Computed values

proton bound to O at the head-to-tail 90° domain wall on (011) in polar orthorhombic (Pca21) Hf0.5Zr0.5O2, a twin that exchanges b and c, by the operation (a,c,b), cations ordered in planes that alternate along a, charge +1, defect at (0.25, 0.75, 0.75) of the non-polar parent's cell, 3-fold O site, one defect per 75 Å² of wall by r2SCAN+rVV10 → distance from H to its nearest bonded neighbor at the lowest-energy domain-wall site 1.00 Å, Bader atomic charge of H in the minimum-energy configuration at the domain wall 0.59 e, shortest hydrogen bond in the energetically preferred domain 0.97 Å, Q_B(H), lower-energy domain 0.57 e